Calculated properties

Calculations on B₅O₃N₃ in Ama2 (temperature: 1600) with PET-MAD corrected by r2SCAN yield a max(αa, αb, αc) − min(αa, αb, αc) for 300–1600 K (MD, DFT-corrected potential) of 164.7 ppm/K.